Computed values

| compound | symmetry | system | method | remark | result |
|---|---|---|---|---|---|
| Rh | Fm-3m | cleavage through a sheet of Zn on Rh sites in the (111) plane, 4.0 Zn per nm² or 1 per 4 primitive cells of the plane, neutral cell, cut between atomic planes 2.19 Å apart | r2SCAN meta-GGA | not checked against measurements; r2SCAN probably overstates the clean faces' magnetism | relaxed W_sep (total for the two surfaces) 4.31 J/m2 |
| Cu (copper) | Fm-3m, no. 225 | brittle cleavage along a (100) sheet of Zr solutes occupying Cu lattice sites, 3.92 Zr per nm² or 1 per 4 primitive cells of the plane, neutral cell, cut between atomic planes 1.79 Å apart | r2SCAN+rVV10 on r2SCAN geometries | not checked against measurements | relaxed W_sep (total for the two surfaces) 3.67 J/m2 |
| Cu3Sn | Pmmn | cleavage on the (010) plane, D0a structure, axes b < c < a, cut between atomic planes 2.14 Å apart, with Cu and Sn outermost on both sides | r2SCAN+rVV10 on r2SCAN geometries | not checked against measurements | ideal work of separation to form two surfaces relaxed with (1×1) periodicity 2.63 J/m2; sum of the unrelaxed surface energies of the two cleavage faces (γ_1 + γ_2) 2.79 J/m2; peak cohesive stress in unrelaxed cleavage, approximated by the stress at r2SCAN's peak-stress opening 18.5 GPa |
| TiO2 (titania) | P4_2/mnm, no. 136 | decohesion between adjacent (101) planes, rutile-type structure, cut between atomic planes 0.97 Å apart, with O outermost on both sides | HSE06 on r2SCAN geometries | not checked against measurements; may depend on the slab's thickness | ideal work of separation to form two surfaces relaxed with (1×1) periodicity 2.28 J/m2 |